reduced-density amorphous InGaZnO4 (ρ = 5.53 g cm⁻³), O atom (bonded to 1 In, 1 Ga and 1 Zn; to 2 In, 1 Ga and 1 Zn without the defect; 2.94 Å from the defect) at an O vacancy holding two H (charge +2; as one H on metal and a hydroxyl; the missing O was bonded to 1 In and 2 Ga; nearest metals Ga at 1.7 Å, In at 2.2 Å, Ga at 2.5 Å, Zn at 3.0 Å and Ga at 3.5 Å) by LAK on r2SCAN geometries (remark: such values missed their lab check; a learned potential made the glass) → ¹⁷O quadrupolar coupling constant C_Q 3.79 MHz